Computed values

We ran HSE06-D3(BJ)//r2SCAN+rVV10 on the etch step (*Si)2(*SiH)SiCl + Cl2(g) → (*Si)2SiCl2 + *SiHCl (Cl2 breaking the Si-Si dimer bond) on Si(100)-(2×1), with one H on each dimer atom (1.18 nm² cell) (remark: not checked against measurements) and found that its adsorption energy before reaction (negative if bound) is -0.30 eV and its reaction energy (from the separated reactants to the product) is -3.41 eV.
We ran HSE06 on r2SCAN geometries on an extra La atom in amorphous SiO<sub>2</sub> with one OH group per six Si (net charge +3, Fermi energy at midgap, cell average over ground-state sites) (remark: not checked against measurements; the glass is a bond-switching model) and found that its solution energy (against a free La atom) is -5.67 eV.
We ran r²SCAN on a Zn atom (bonded to 4 O; 3.07 Å from the defect) at an O vacancy (charge 0; the missing O was bonded to 1 In, 1 Ga and 1 Zn; nearest metals In at 1.6 Å, Ga at 1.6 Å, Zn at 2.7 Å, Zn at 3.1 Å and Ga at 3.4 Å) in non-crystalline InGaZnO<sub>4</sub> (remark: not checked against measurements; a learned potential made the glass; with the core hole its sign may differ) and found that its initial-state Zn 1s binding-energy shift (relative to its element's mean in the defect-free film) is -0.08 eV and its initial-state Zn 1s binding-energy shift (relative to the same atom without the defect) is -0.20 eV.
When the dissociation of gaseous NFCl⁺ into NF and Cl⁺ is calculated with ωB97M-V//ωB97X-D3(BJ) (remark: not checked against measurements), the dissociation energy at 0 K is 4.39 eV.